First-principles data

Q: What does DFT (r2SCAN) give for Nb2Co5NiAl4 (#139)?
A: The bulk elastic modulus is 204 GPa.

Q: What does DFT-PBEsol give for RbLi3Ta4O12 (Im-3)?
A: The bulk elastic modulus is 133 GPa.

Task: estimate the MACE-MPA-0 (machine-learned potential) result for Sr3Mg2Sb4 (#12).
Answer: bulk elastic modulus 31 GPa

Task: estimate the PET-MAD-S 1.6 (machine-learned potential) result for Lu2C3N6 (C2/m).
Answer: bulk elastic modulus 107 GPa

Task: estimate the DFT-PBEsol result for Rb2LaBiSe4 (#10) (external pressure of 1 GPa).
Answer: bulk elastic modulus 40 GPa

Q: What does DFT (r2SCAN) give for WRu8 (I4/mmm)?
A: The bulk elastic modulus is 331 GPa.

Q: What does PET-OMat-S (machine-learned potential) give for Zr2CoIn8 (#123)?
A: The bulk elastic modulus is 77 GPa.

Task: estimate the DFT-PBEsol result for Sc2PdCu (#225).
Answer: bulk elastic modulus 111 GPa

Task: estimate the DFT (r2SCAN) result for Nb3ZrBi2P2 (P3m1).
Answer: bulk elastic modulus 127 GPa

Task: estimate the PET-OMat-S (machine-learned potential) result for MnCo5Ga6 (Immm).
Answer: bulk elastic modulus 132 GPa

Q: What does PET-OMat-S (machine-learned potential) give for Y2CoNi4Ge3 (#115)?
A: The bulk elastic modulus is 125 GPa.

Task: estimate the DFT-PBEsol result for Cu2CaSiS3Se (#8).
Answer: bulk elastic modulus 67 GPa